First-principles data

Q: What does r²SCAN+U give for monoclinic ZrCu₃K₂F₁₂ (space group C2)?
A: The Bader partial charge averaged over K sites is 0.94 e, the Bader partial charge averaged over Cu sites is 1.45 e, the Bader partial charge averaged over Zr sites is 2.86 e and the Bader partial charge averaged over F sites is -0.76 e.